Computed values

HSE12s run on Ti3Rh4Au (R-3m), neutral V_Rh (14-fold site), supercell of 32 atoms finished: DOS near E_F (about ±0.4 eV) = 0.424 states/eV per atom
HSE12 run on Na2ZnPH (P21/m), (100) surface, 12.0 Å film finished: computed E_gap = 1.76 eV
MACE-MPA-0 (machine-learned potential) run on Sc6Sn2N (Fm-3m), (111)-oriented surface, film 15.4 angstroms in thickness finished: surface formation energy = 1.06 J/m^2
DFT (r2SCAN) run on Mg4Pt2InAl (P-6m2), (11-20) surface, 6.7 Å film finished: DOS near E_F (about ±0.2 eV) = 0.487 states/eV per atom
TASK run on SrSiO3 (Pm-3m), Ir_Si, with 25% iridium finished: M_tot per cell = 0.997 μ_B, largest local spin magnetic moment μ_spin = 0.526 μ_B
r2SCAN+D3(BJ)-ATM run on BaHgSnS4 (Ama2), neutral Hg vacancy, 28-atom cell (remark: doubtful: the moment doesn't fit the electron count, so bands are partly filled on this k-mesh) finished: M_tot per cell = 1.896 μ_B, largest local spin magnetic moment μ_spin = 0.380 μ_B
r2SCAN+SOC run on Hf2Zr3N4 (P-3m1), (10-11)-oriented surface, film 5.4 angstroms in thickness (remark: doubtful: it includes the strain energy of another functional's geometry) finished: surface formation energy = 2.23 J/m^2
hybrid DFT (HSE06) run on Pb2CoTeO6 (C2/m), neutral V_O (site 1 of 2), pure-element reservoirs, 30-atom supercell finished: E_f = 2.50 eV
DFT (LDA) run on Pt4Pd3 (Immm), (100)-oriented surface, film 5.5 angstroms in thickness (remark: doubtful: it includes the strain energy of another functional's geometry) finished: surface formation energy = 2.66 J/m^2
DFT (LDA) run on Zr6CoIn2 (P-62m) (remark: doubtful: it includes the strain energy of another functional's geometry) finished: ΔE_f = -0.31 eV atom⁻¹
DFT (PBEsol) run on GdAl, (110)-cut slab, ~8 Å thick, outermost Al replaced by In finished: magnetization M = 3.78 μ_B/atom
hybrid DFT (HSE06) run on Mg2Zn3S4Se (Cm), (010)-oriented surface, film 5.9 angstroms in thickness finished: mean NN distance = 2.325 angstrom, film thickness (nucleus to nucleus) = 4.318 angstrom, minimum interatomic distance = 2.258 angstrom